Q: What does HSE06@PBE give for In5GaAs3P3 [Pm]?
A: The theoretical bandgap is 0.96 eV.

Q: What does LDA give for a 2D sheet of 2H-tungsten ditelluride [P6_3/mmc] (layer number N = 1)?
A: The cleavage energy is 0.24 J/m^2.

Task: estimate the MACE-MPA-0 (machine-learned potential) result for TaNb2Ge6 [C222].
Answer: B_0 183 GPa

Q: What does PBEsol give for a Sn atom occupying a Nb lattice site in Zr3NbC4 [R-3m] (1/4 substitution)?
A: The density of electronic states g(E) within roughly 0.4 eV on either side of the Fermi level is 0.230 states/eV per atom.

Task: estimate the PBEsol result for a sheet of InTe.
Answer: electron affinity (EA) 3.86 eV

Q: What does MEAM (force field) give for the (110) facet of B2 nickel monoaluminide (16.4 Å thick film)?
A: The surface energy γ is 1.65 J/m^2.

Task: estimate the PET-MAD-S 1.6 (machine-learned potential) result for the (10-10) facet of TaNb2N3 [R32] (7.3 Å thick film).
Answer: surface energy γ 3.37 J/m^2

Q: What does PBEsol give for an As atom occupying a Si lattice site (site 2 of 5) in Ge9Si5 [Cm] (1/15 substitution) (remark: doubtful)?
A: The energy of substitution is 0.55 eV.

Q: What does LDA give for a 2D sheet of Bi4Se3Te3 [P2/m] (layer number N = 1)?
A: The IP is 5.85 eV.

Task: estimate the r2SCAN result for the (110) surface of TlPbI3 [Cmcm] (4.4 Å film).
Answer: theoretical bandgap 1.91 eV
As measured, bulk TlPbI3 (Cmcm) has a band gap of 2.3 eV (indirect).

Task: estimate the PBEsol result for the (001) facet of rock-salt titanium nitride [Fm-3m] (10.5 Å thick film).
Answer: surface energy γ 1.51 J/m^2

Task: estimate the r2SCAN result for a neutral Ge vacancy (site 1 of 3) in Ge3Si11 [Cm] (supercell size: 56 atoms, chemical potential limit: Ge-rich).
Answer: defect formation enthalpy ΔH_f 3.82 eV

Task: estimate the PBE result for a neutral F vacancy (site 2 of 2) in trirutile-type lithium hexafluorotitanate (36-atom host supercell).
Answer: mean outward displacement of first-shell atoms from the defect site 0.296 angstrom and maximum host-atom displacement Δr_max 0.430 angstrom

Q: What does PBE give for a neutral N vacancy in CdZnC4N4S4 [I-4] (28-atom host supercell)?
A: The net spin magnetisation per cell is 1 Bohr magnetons and the maximum spin magnetic moment on a single atom is 0.716 Bohr magnetons.

Q: What does PBE give for Pt2GeSi [P21/m]?
A: The unit-cell parameter a is 5.733 angstrom, the lattice constant b is 3.686 angstrom, the unit-cell edge length c is 6.114 angstrom, the ρ is 12.62 g/cm^3, the average distance from each atom to its closest neighbor is 2.459 angstrom and the angle between the a and c axes of the conventional cell is 90.34 degrees.

Q: What does PBEsol give for BaLaAlO4 [I4mm]?
A: The unit-cell parameter a is 3.831 angstrom and the unit-cell edge length c is 12.71 angstrom.

Task: estimate the PET-MAD-S 1.6 (machine-learned potential) result for a neutral Sn vacancy in PbSnS2 [R-3m] (28-atom host supercell, chemical potentials taken from the elemental phases).
Answer: defect formation enthalpy ΔH_f 0.55 eV

Task: estimate the PET-OMat-S (machine-learned potential) result for a Bi atom occupying a Sn lattice site (site 2 of 3) in CdSn5O6 [Pmm2] (1/10 substitution).
Answer: energy of substitution 0.82 eV

Q: What does MACE-MPA-0 (machine-learned potential) give for CoNi4Si10 [C2/m] (remark: without LO-TO splitting)?
A: The highest-frequency Γ mode without LO–TO splitting is 343 cm^-1.

Task: estimate the PBEsol result for the (100) surface of W2CoB2 [Immm] (6.3 Å film).
Answer: electron work function 4.78 eV

Q: What does LDA give for L11 NiCu?
A: The density of electronic states g(E) within roughly 0.2 eV on either side of the Fermi level is 0.834 states/eV per atom and the ⟨v_F⟩ is 3.534 10⁵ m/s.

Q: What does PBE+D3(BJ) give for a Si atom occupying a Ga lattice site (next to 1 In and 3 Se) in In2Ga2SSe3 [P3m1] (+1% biaxial strain in the (0001) plane (indexed on the ordered cell), 1 in 8)?
A: The unit-cell parameter a is 3.889 angstrom, the unit-cell edge length c is 16.01 angstrom, the mean dopant-site bond length (CN = 4) is 2.447 angstrom and the relative variation of the volume per atom is -0.317 %.

Task: estimate the r2SCAN result for a Sn atom occupying a P lattice site in hexagonal lithium phosphide [P6_3/mmc] (doped at 1 in 18, biaxially strained by +2% in the (0001) plane).
Answer: theoretical max. energy gap near E_F 0.796 eV and theoretical energy gap between occupied and unoccupied states 0.000 eV

Q: What does PBEsol give for a Zn atom occupying a Ga lattice site (site 2 of 2) in Ga3AlAs4 [Pmm2] (1/12 substitution)?
A: The energy of substitution is 0.68 eV.